Calculated properties

1. Ba2InNbO6 (barium indium niobate) (P4/mmm), (001)-plane biaxial strain: -1%: DFT-PBE E(ε) − E(0) 3.045 meV atom⁻¹, mean in-plane stress σ_∥ (positive = tensile) -3.074 GPa
2. Ge3 Si1 (P-4m2), [100], [001] shear strain component = +1.5%: GFN1-xTB (tight binding) E(ε) − E(0) 0.732 meV atom⁻¹, shearing stress 0.661 GPa
3. As2 Ga1 In3 N2 (P-4m2), (100)-plane biaxial strain: -2%: MACE-MPA-0 (machine-learned potential) E(ε) − E(0) 4.894 meV atom⁻¹, mean in-plane stress σ_∥ (positive = tensile) -1.928 GPa
4. CaCu5-type LaCo5 (P6/mmm), +0.75% biaxial strain in the (0001) plane: MACE-MPA-0 (machine-learned potential) E(ε) − E(0) 0.746 meV atom⁻¹, mean in-plane stress σ_∥ (positive = tensile) 1.079 GPa
5. As1 Ca2 Cl1 (P3m1), +3% (0001) biaxial strain, out-of-plane dimension fixed: PBE+D3 E(ε) − E(0) 13.36 meV atom⁻¹, mean in-plane stress σ_∥ (positive = tensile) 2.253 GPa
6. Ge1 Si1 Ti1 (Fdd2), [100], [001] shear strain component = +3.6%: PET-OMAD-S (machine-learned potential) E(ε) − E(0) 5.371 meV atom⁻¹, shearing stress 3.301 GPa
7. S4 Sn1 Ti1 (Imma), (001)-plane biaxial strain: -3%: DFT-PBEsol E(ε) − E(0) 9.869 meV atom⁻¹, mean in-plane stress σ_∥ (positive = tensile) -2.593 GPa
8. TaWCo3Cu (R3m), +1% biaxial strain in the (0001) plane: MACE-MPA-0 (machine-learned potential) E(ε) − E(0) 2.907 meV atom⁻¹, mean in-plane stress σ_∥ (positive = tensile) 3.556 GPa